{"formula": "amorphous In-Ga-Zn oxide (In:Ga:Zn = 1:3:6)", "case": "21 Ga atoms, defect-free, quenched sample 2", "xc": "r²SCAN", "remark": "not checked against measurements; a learned potential made the glass", "initial-state ΔBE(Ga 1s), avg. of the 16 atoms bonded to 4 O vs. avg. of all Ga [eV]": -0.03, "initial-state ΔBE(Ga 1s), avg. of the 5 atoms bonded to 5 O vs. avg. of all Ga [eV]": 0.08}
{"formula": "amorphous multicomponent oxide with In, Ga and Zn cations in a mole ratio of 3:1:2", "case": "12 Ga atoms, non-defective cell, melt-quench realization 3", "xc": "r²SCAN", "remark": "not checked against measurements; a learned potential made the glass", "initial-state ΔBE(Ga 1s), avg. of the 10 atoms bonded to 4 O vs. avg. of all Ga [eV]": 0.03}